r2SCAN predicts that the (010) surface of Sr5SnSe6 (C2/m) (19.6 Å film) has an EA of 1.5 eV.

r2SCAN predicts that orthorhombic lutetium telluride Lu2Te3(001) surface (Fddd, orthorhombic) (12.6-Å-thick slab) has an EA of 3.8 eV.

HSE06 predicts that a sheet of Mo2SeTe3 (P2/m) (4 layers) has an EA of 4.0 eV.

EV93 gives the (010) surface of Rb2Li2PbO4 (C2/m) (3.4 Å film) an EA of 1.9 eV.